Simulation summary

formula, symmetry, system, theory, remark, result, lab value
AgNbO3, R3c, -, G0W0 with the Bethe-Salpeter equation (from r2SCAN), -, calculated optical band gap (G0W0-BSE) 3.27 eV; lowest direct excitonic transition energy from G₀W₀ and the Bethe–Salpeter equation 3.32 eV; calculated excitonic binding energy entering the optical bandgap 0.37 eV, AgNbO3 (phase not stated): band gap = 2.86 eV
(001) Ca4Nd2Sn2CO surface, P4/mmm, -, r²SCAN, -, work function 2.1 eV, -
RuVO4, I4_1md, -, r²SCAN, -, B0 241 GPa, -
(001) Zn10Ni3O16 surface, C2/m, spin polarization neglected, r²SCAN, may be polar, surface energy 1.4 J/m2, -
CsCo2As2, I4/mmm, -, r²SCAN, -, V/N 21 A^3/atom, -
UCdPN, P4/nmm, -, r²SCAN, -, calculated bandgap 0.0 eV, -
Ba8Be24O31, C2, compare: mixture, BEEF-vdW against the same mixture relaxed again, -, BEEF-vdW energy relative to the mixture of competing phases 30 meV atom⁻¹, -
antiperovskite Ca3SnO, -, -, r²SCAN, -, mass density 3.79 g/cm^3; energy above the convex hull of competing phases -60 meV atom⁻¹; E_coh 4.27 eV per atom, -